| Crystal | Space group | System | Method | Remark | Result |
|---|---|---|---|---|---|
| cesium strontium cadmium chloride (Cs2SrCdCl6) | Fm-3m | - | r2SCAN | - | me* 0.43 mₑ |
| Mg3ZnS4 | P4/mmm | - | HSE06@PBE | - | theoretical min. direct gap 2.627 eV |
| ordered AlP0.4As0.6 | Imm2 | - | GFN1-xTB (tight binding) | - | V/N 21 Å³/atom |
| LaYIr2B2N2 | P4mm | - | PBEsol | - | elastic stiffness c33 354.1 GPa; elastic stiffness c44 85.78 GPa; Poisson's ratio νH in the Hill approximation 0.312; longitudinal acoustic velocity (polycrystalline average) 5.672 km/s; isotropic aggregate VS 2.966 km/s; elastic-constant Debye temperature TD 416.6 K |
| HgZn2CdSSe3 | Cm | -1.5% biaxial strain in the (001) plane | Stillinger-Weber (force field) | - | V/N 24 Å³/atom |
| V4ZnC2S | P-6m2 | - | SG4 | - | DOS within ~0.2 eV of EF 0.679 states/eV per atom |
| Cu-Al compound CuAl3 | C2/c | - | r2SCAN | - | unit cell dimension a 5.475 Å; lattice parameter b 11.02 Å; c-axis length 4.743 Å; density 4.083 g/cm^3; ⟨dNN⟩ 2.694 Å; conventional unit cell angle β 124.8 deg |
| ZrGeSb | P4/nmm | +2% [001] uniaxial strain | r2SCAN | without LO-TO splitting | ω_max(Γ) 206 1/cm |
| Cd2OTe | P3m1 | at 1 GPa | mTASK | - | DOS within ~0.2 eV of EF 0.160 states/eV per atom; Fermi velocity averaged over the Fermi surface 3.553 10⁵ m/s |
| Hf2SiN4 | P-3m1 | - | SevenNet-0 (machine-learned potential) | doubtful: the cell is unstable against strain in DFT | bulk modulus B0 167 GPa |
| 1T-PdSe2 | - | - | r2SCAN | - | DOS within ~0.2 eV of EF 0.377 states/eV per atom; Fermi velocity averaged over the Fermi surface 4.977 10⁵ m/s |
| ordered In0.25Ga0.75As0.5Sb0.5 | R3m | - | HISS | doubtful | theoretical electronic band gap 0.5 eV |
| Mg-Ta-Sn compound MgTa2Sn | P4/mmm | - | WC | - | formation energy 0.1 eV atom⁻¹ |
| Zr-Fe-In compound Zr6FeIn2 | P-62m | - | HSE06 | - | V/N 21 Å³/atom |
| wurtzite ZnTe | - | under biaxial strain of +3% in the (11-20) plane, other dimensions fixed | PBEsol | - | ΔE vs. the undeformed cell 17.39 meV atom⁻¹; average in-plane normal stress (+ tensile, − compressive) 3.114 GPa |
| Lu-Pt-Al compound Lu2PtAl3 | R-3m | - | PBEsol | - | formation energy -0.8 eV atom⁻¹ |